Simulation summary

reaction Al(CH3CH(CH3)O)(C2H5)2* → Al(CH3CH(CH3)O)(C2H5)* + C2H5* on Al-terminated γ-TiAl(110); harmonic transition-state theory on RPBE//rev-vdW-DF2; lg(k_fwd/s⁻¹) at 200 °C: 11.8; lg(k_fwd/s⁻¹) at 300 °C: 12.0; lg(k_fwd/s⁻¹) at 400 °C: 12.1; log10 of the reverse reaction rate per site in s⁻¹ at unit coverages and 300 °C: 8.6; reactive sticking coefficient at 300 °C (log10): -3.1
dissociation of adsorbed CHOH into adsorbed HCO and adsorbed H on the Ru/Si-terminated (110) surface of CsCl-type RuSi; harmonic transition-state theory on r²SCAN+rVV10//rev-vdW-DF2 (remark: the same calculation in rev-vdW-DF2 missed its lab check on barriers); lg(k_fwd/s⁻¹) at 200 °C: 7.6; lg(k_fwd/s⁻¹) at 300 °C: 8.5; lg(k_fwd/s⁻¹) at 400 °C: 9.2; log10 of the reverse reaction rate per site in s⁻¹ at unit coverages and 300 °C: 6.1